DFT results

As1 Co5 Cr1 (P4/mmm, no. 123), neutral As vacancy (VAs), 28 atoms per supercell, pure elements as reference by PET-OMat-S (machine-learned potential) → ΔEf 3.22 eV
Ag6 Ga5 Zn1 (C2/m, no. 12), neutral Ga vacancy (VGa) (next to 6 Ag, 5 Ga and 1 Zn), 36 atoms per supercell, pure elements as reference by PET-OMAD-S (machine-learned potential) (remark: doubtful: it relaxed to a cell whose proportions differ from the given one's by over 8%) → ΔEf 0.51 eV
Rh1 Sn1 Y2 (P21/m, no. 11), (010) slab, 7.7 Å thick film by HSE06 → average DOS within approximately ±0.2 eV of the Fermi level 0.496 states/eV per atom
N7 Nb3 Ti4 (C2/m, no. 12), neutral Nb vacancy (VNb) (site 2 of 2), supercell size: 42 atoms by HSE06 → average DOS within approximately ±0.4 eV of the Fermi level 0.271 states/eV per atom
Co4Ni5 (I4/mmm), (001) surface, 6.9 Å film by r2SCAN → magnetic moment 1.26 μB per atom
Ca2 Pd1 Pt8 Sr1 (C2/m, no. 12), neutral Pd on the Pt site (PdPt) (7-fold site), 36 atoms per supercell, pure elements as reference by optB88-vdW (remark: doubtful: it includes the strain energy of another functional's geometry) → ΔEf 0.34 eV
LiScPdSn (F-43m), (110) surface, 6.8 Å film by MGGAC → WF 2.87 eV
Al3 Ga1 Mg2 Pd10 (Amm2, no. 38) by r2SCAN → formation enthalpy -0.76 eV/atom